Calculated properties

Crystal  Space group  Case  Functional  Remark  Result
orthorhombic MgNiO2  No. 47  -  r²SCAN  -  largest spin moment on one atom 1.578 μB
tetragonal Ga2SiSe  No. 122  -  r²SCAN  -  hole mass (harmonic mean over directions) 0.205 m_e; median energy of the optical transitions 3.943 eV
tetragonal KScTe4  No. 125  -  GGA-PBEsol  -  theoretical band gap 0.00 eV
orthorhombic TaWCo6  No. 25  +1% biaxial strain in the (001) plane  GGA-PBEsol  -  theoretical band gap 0.00 eV
C3H9Br2ISe  C2/c  -  HSE  -  theoretical band gap 3.53 eV
hexagonal TiPtSn  No. 194  -  WC  -  density of states within about 0.2 eV of the Fermi level 0.861 states/eV per atom
monoclinic Sn4Se3SC4N4F4  No. 6  -1.5% biaxial strain in the (001) plane  rev-vdW-DF2  -  energy relative to the unstrained cell 1.169 meV/atom; mean in-plane stress, positive in tension -0.563 GPa
tetragonal Hf4ZnIn3  No. 139  -  PET-OMat-S (machine-learned potential)  -  shear modulus (Hill average) 45.85 GPa; Young's modulus (Hill average) 119.2 GPa; elastic constant C11 139.4 GPa; elastic constant C12 83.42 GPa; elastic constant C13 75.78 GPa; elastic constant C33 146.0 GPa
trigonal AlGa2N2P  No. 156  -  MACE-MPA-0 (machine-learned potential)  -  bulk modulus 108 GPa
kyanite (Al2SiO5)  -  +2% biaxial strain in the (001) plane, other dimensions held  r²SCAN  doubtful: a label or description may not fit the structure that was computed  hole mass (harmonic mean over directions) 2.719 m_e; energy relative to the unstrained cell 9.402 meV/atom; mean in-plane stress, positive in tension 8.362 GPa
hexagonal Al2TeSe  No. 186  -  SOGGA11-X  -  theoretical band gap 3.40 eV
tetragonal CuCo4  No. 87  -  PET-OMat-S (machine-learned potential)  -  formation energy 0.09 eV/atom